Calculations on GeSi2N4 [P21/m, #11] (+2% [010] uniaxial strain) with GLLB-SC yield a theoretical band-gap energy of 5.48 eV.
Calculations on PdFe [Pm-3m, #221] with DFT (PBEsol) (remark: not the ground state) yield an electronic density of states near the Fermi level (within about 0.2 eV) of 1.468 states/eV per atom, a Fermi velocity averaged over the Fermi surface of 2.780 10⁵ m/s, a spin polarization P close to the Fermi level of -83.26 % and a highest spin moment of any atom of 3.105 μ_B. When PdFe (CuAu type, P4/mmm) is measured, the ordered moment is 2.9 μB (for Fe, ordered state).